First-principles data

Within MS2, the (100) surface of Bi1 O4 P1 (Cmcm, orthorhombic) (10.5-Å-thick slab) is found to have an electron affinity χ of 4.07 eV.